First-principles data

At the harmonic transition-state theory on rev-vdW-DF2 level, the reaction Hdmpd* → dmpd* + H* on Ru(0001) (Hdmpd: 2,4-dimethyl-1,3-pentadiene, dmpd: 2,4-dimethylpentadienyl) (remark: this method missed its lab check on barriers) shows a log10(k_f/s⁻¹) at 200 °C of 9.5, a log10(k_f/s⁻¹) at 300 °C of 10.1, a log10(k_f/s⁻¹) at 400 °C of 10.5, a 300 °C reverse rate constant per site at unit coverages, log10(k/s⁻¹) of 4.1 and a log10 γ at 300 °C, γ = reaction probability per gas-surface collision of 0.0.

According to harmonic transition-state theory on r2SCAN+rVV10//rev-vdW-DF2, MoO(OH)I₂* + H* → MoOI₂* + H₂O* on Mo(321) (remark: the same calculation in rev-vdW-DF2 missed its lab check on barriers; a bond is so stretched that an adsorbate may be little more than its pieces; the path may rise further; the barrier may be far too high, as the path may not begin at the reactant's lowest pose; only an estimate, as no saddle converged) has a log10(k_f/s⁻¹) at 200 °C, per site at unit coverages of -8.7, a log10(k_f/s⁻¹) at 300 °C, per site at unit coverages of -4.9, a log10(k_f/s⁻¹) at 400 °C, per site at unit coverages of -2.2 and a 300 °C reverse rate constant per site at unit coverages, log10(k/s⁻¹) of 5.4.

According to harmonic transition-state theory on r2SCAN+rVV10//rev-vdW-DF2, the reaction RhO(MeCp)* → RhO* + (MeCp)* on Rh(111) (remark: the same calculation in rev-vdW-DF2 missed its lab check on barriers; close to its periodic image, so may depend on the cell's size; DFT didn't follow the whole path; the slab's lower magnetic state isn't used) has a log10(k_f/s⁻¹) at 200 °C of 5.6, a log10(k_f/s⁻¹) at 300 °C of 6.6, a log10(k_f/s⁻¹) at 400 °C of 7.4 and a 300 °C reverse rate constant per site at unit coverages, log10(k/s⁻¹) of 7.9.

At the harmonic transition-state theory on optB88-vdW//rev-vdW-DF2 level, the reaction AlH(hfac)* → Al(hfac)* + H* on Ir(111) (hfac: hexafluoroacetylacetonate) (remark: the same calculation in rev-vdW-DF2 missed its lab check on barriers; a bond is so stretched that an adsorbate may be little more than its pieces; the barrier may be far too high, as the path may not begin at the reactant's lowest pose) shows a log10(k_f/s⁻¹) at 200 °C of 7.3, a log10(k_f/s⁻¹) at 300 °C of 8.2 and a log10(k_f/s⁻¹) at 400 °C of 8.8.